Calculated properties

The point defect Re$_\text{Hf}$ in m-hafnium dioxide (N↑ − N↓ equivalent to 2 μB at q = -1 and 3 μB at q = -2) was studied in HSE06 hybrid DFT (remark: a lower electronic state was found; one charge is never the lowest (negative U); the spin is unsure; one vibration describes it poorly; such values missed their lab check), where its Huang Rhys factor (charge -1, from the geometry of charge -2) equals 96, its effective phonon energy (charge -1, along the -1/-2 configuration coordinate) equals 23 meV and its effective phonon energy (charge -2, along the -1/-2 configuration coordinate) equals 18 meV.
A nearest-neighbor H$_\text{i}$–H$_\text{i}$ pair in low quartz (silicon dioxide) (N↑ − N↓ equivalent to 1 μB at q = -1 and 0 μB at q = -2) was studied in DD-r2SCAN (remark: one charge is never the lowest (negative U); the pair isn't bound at some charges; one vibration describes it poorly; such values missed their lab check), where its Huang Rhys factor (charge -1, from the geometry of charge -2) equals 75, its effective phonon energy (charge -1, along the -1/-2 configuration coordinate) equals 34 meV, its Huang Rhys factor (charge -2, from the geometry of charge -1) equals 47, its effective phonon energy (charge -2, along the -1/-2 configuration coordinate) equals 52 meV and its emission width at 0 K (hole capture at charge -2) equals 0.65 eV.
Within DD-r2SCAN, the point defect Si$_\text{i}$ in beta-silicon nitride (N↑ − N↓ equivalent to 0 μB at q = 0 and 1 μB at q = -1) (remark: the spin is unsure; a lower electronic state was found; one vibration describes it poorly; such values missed their lab check) is found to have a Huang Rhys factor (charge 0, from the geometry of charge -1) of 33, an effective phonon energy (charge 0, along the 0/-1 configuration coordinate) of 35 meV, a Huang Rhys factor (charge -1, from the geometry of charge 0) of 48, an effective phonon energy (charge -1, along the 0/-1 configuration coordinate) of 30 meV, an emission width at 0 K (electron capture at charge 0) of 0.54 eV and an emission width at 0 K (hole capture at charge -1) of 0.42 eV.
Within HSE06 hybrid DFT, the point defect H$_\text{i}$ in alpha-aluminium oxide (N↑ − N↓ equivalent to 0 μB at q = +1 and 1 μB at q = 0) (remark: one charge is never the lowest (negative U); one vibration describes it poorly; from an extrapolated curve; such values missed their lab check) is found to have a Huang Rhys factor (charge 0, from the geometry of charge +1) of 58.